{"compound": "calcium fluoride", "space_group": "Fm-3m, no. 225", "system": "Hf atom occupying a Ca lattice site (Hf_{Ca}), chemical potentials referenced to the elemental phases", "method": "r2SCAN with HSE06 band edges", "remark": "not checked against measurements", "ΔH_f (E_F = E_VBM + E_g/2) [eV]": -0.24, "defect charge state q (E_F at midgap) [e]": 2}
{"compound": "sinoite (disilicon dinitride oxide)", "system": "Co atom occupying a Si lattice site (Co_{Si}), chemical potentials referenced to the elemental phases", "method": "HSE", "remark": "a hybrid suits this metal reservoir poorly; not checked against measurements", "ΔH_f (E_F = E_VBM + E_g/2) [eV]": 4.26, "defect charge state q (E_F at midgap) [e]": -1, "defect formation energy at the valence band maximum (q = +1) [eV]": 6.12, "defect formation energy at the valence band maximum (q = 0) [eV]": 6.25, "defect formation energy at the valence band maximum (q = -1) [eV]": 7.56, "defect formation energy at the valence band maximum (q = -2) [eV]": 11.09}
{"compound": "tetragonal lead titanate", "space_group": "P4mm, no. 99", "system": "As atom occupying a Pb lattice site (As_{Pb}), chemical potentials referenced to the elemental phases", "method": "HSE", "remark": "not checked against measurements", "ΔH_f (E_F = E_VBM + E_g/2) [eV]": 0.65, "defect charge state q (E_F at midgap) [e]": 1, "defect formation energy at the valence band maximum (q = +1) [eV]": -0.92, "defect formation energy at the valence band maximum (q = 0) [eV]": 1.84}
{"compound": "ordered Hf0.5Zr0.5O2", "space_group": "P-1, no. 2", "system": "C atom occupying a Hf lattice site (C_{Hf}), ordered structure, atoms exchanged with the bulk elements", "method": "r2SCAN with HSE06 band edges", "remark": "not checked against measurements", "ΔH_f (E_F = E_VBM + E_g/2) [eV]": 9.32, "defect charge state q (E_F at midgap) [e]": 0.00}